Calculated properties

compound	system	method	remark	ionic polarization from formal charges [μC/cm²]
perovskite polymorph of SrTiO3	(001) film at +1% biaxial strain, space group Ima2, pseudocubic axes a ≤ b	LDA	not checked against measurements; the cell is polar, so this may be a frozen ferroelectric's response; its symmetry isn't settled; omits the quantum motion that keeps real SrTiO3 non-polar	14.5